Calculated properties

compound, symmetry, method, calculated E_g [eV]
Tl2CuCl2F2, #64, HSE06 hybrid DFT, 2.6
Ba2LuBiO6, #148, HSE06 hybrid DFT, 3.4
MgIn2P2, #194, HSE06 hybrid DFT, 0.0
Cs3Tl2Cl9 (cesium nonachlorodithallate(III)), #167, HSE06 hybrid DFT, 3.4
FrGeF5, Imma, HSE06 hybrid DFT, 7.7
Sr3PdIrO6, #15, HSE06 hybrid DFT, 1.6
TlCrIrO6, #149, HSE06 hybrid DFT, 0.0
K4NaCd3F12, #229, r2SCAN meta-GGA, 0.0
Li3AuI4, Pmn21, r²SCAN+rVV10, 2.9
SrAuSbSe3, #11, HSE06 hybrid DFT, 0.0
Sr3OTe2, #15, HSE06 hybrid DFT, 3.3
SrCuP2, #42, r2SCAN meta-GGA, 0.0